DFT results

With r2SCAN+rVV10 with HSE06 band edges, we obtain for the NaInS2 (10-14)/BAs (110) heterojunction a band offset VBM(NaInS2) − VBM(BAs) of -1.63 eV and a band offset CBM(NaInS2) − CBM(BAs) of -0.580 eV. Calculations on Sr-terminated SrHfO3 (101) (orthorhombic perovskite type) covered by TiAl (101) with r2SCAN+rVV10 (remark: this method failed a lab check: a work of adhesion's change between two substrates) yield a work of separation W_sep of 1.28 J/m2, a work of adhesion (capped at twice the metal surface energy) of 1.28 J/m2 and an equilibrium contact angle of 112 °.